DFT results

Within r2SCAN, beryllium replacing nickel (Be_Ni) in Ni2Si (space group Pnma, orthorhombic) (most stable of the symmetry-inequivalent sites) (remark: not checked against measurements) is found to have a heat of solution of beryllium (references: bulk Be and bulk Ni) of 0.76 eV. One H2O molecule in vitreous MgAl2O4 (lowest-energy solute site in one amorphous cell, centred 1.85 Å from the nearest atom of the solute-free host, minimum solute–host separation r(H–O) = 1.48 Å) was studied in rev-vdW-DF2 on r2SCAN+rVV10 geometries (remark: not checked against measurements; a learned potential made the glass; bonds of the glass change; for the intact gas, which may also react with the glass), where its incorporation energy E_inc (free-gas reference, negative means bound) equals -0.07 eV. Palladium at an interstitial site (Pd_i) in WC (space group P-6m2, hexagonal) was studied in RPBE on r2SCAN geometries (remark: not checked against measurements), where its solution energy of Pd relative to bulk Pd equals 11.17 eV. Chromium replacing hafnium (Cr_Hf) in HfB2 (space group P6/mmm, hexagonal) was studied in RPBE on r2SCAN geometries (remark: not checked against measurements; may not be converged with the cell's size), where its heat of solution of chromium (references: bulk Cr and bulk Hf) equals 3.04 eV. Within r2SCAN, the bound F–vacancy pair, with the vacancy on the Mo site, in MoSi2 (space group I4/mmm, tetragonal) (vacancy creation plus F insertion beside 1 Si, HF dissociating to supply F and give off H2, removed Mo at the pure element's chemical potential) (remark: not checked against measurements; vacancy energies converge slowly with the cell's size in this crystal) is found to have a solution energy E_sol excluding zero-point energy of 4.87 eV and a ZPE-corrected solution energy of 4.82 eV. an Mo atom dissolved interstitially in amorphous Al2SiO5 (net charge +3, Fermi energy at midgap, cell average over ground-state sites) was studied in r2SCAN (remark: not checked against measurements; a learned potential made the glass), where its solution energy relative to bulk Mo equals 3.54 eV and its dissolution energy with respect to a free Mo atom equals -2.07 eV. Within r2SCAN on r2SCAN+rVV10 geometries, one N2 molecule in amorphous Nb2O5 (at one cell's lowest site, centred 2.77 Å from the nearest atom of the undisturbed glass, closest contact N to O 2.78 Å) (remark: not checked against measurements; a learned potential made the glass) is found to have an incorporation energy E_inc (free-gas reference, negative means bound) of 0.05 eV. The bound S–vacancy pair, with the vacancy on the Ta site, in Ta2N (space group P-31m, trigonal) (V_Ta-trapped S, 5 Ta/1 N coordination, host N relaxed away from lattice sites, V_Ta formation counted, S delivered by H2S with H2 evolved, pure Ta reference) was studied in r2SCAN+rVV10 on rescaled r2SCAN geometries (remark: not checked against measurements), where its solution energy E_sol excluding zero-point energy equals 2.45 eV and its heat of solution with the ZPE correction calculated in r2SCAN equals 2.38 eV.